{"compound": "Li3Sr2CaBi3", "space_group": "#193", "method": "r2SCAN+rVV10", "bulk modulus B0 [GPa]": 34}
{"compound": "Cu2ThO4", "space_group": "#88", "method": "r²SCAN", "bulk modulus B0 [GPa]": 179}